Calculated properties

DFT-r2SCAN run on AcAl2 [I41/amd] finished: density = 5.57 g/cm³, energy above competing phases = 22 meV/atom, cohesive energy = 4.02 eV/atom, states at Fermi level = 0.67 per eV per atom